Calculated properties

| Compound | System | Method | Remark | avg. cation Bader charge, cation plane no. 7 [e] | avg. cation Bader charge, cation plane no. 8 [e] |
|---|---|---|---|---|---|
| a shorted capacitor of polar (Pca21) ZrO2 (001) between Ti-ended TiN(111) electrodes | 8 cation planes thick, rock-salt TiN strained to fit the film, abrupt single-domain model, polarization counted from cubic fluorite, with 1 O removed for each outermost cation at its top interface, polarized toward the top interface, planes counted from the interface that the polarization points away from | r2SCAN+rVV10 | not checked against measurements; the film became distorted at an interface | 2.63 | 1.28 |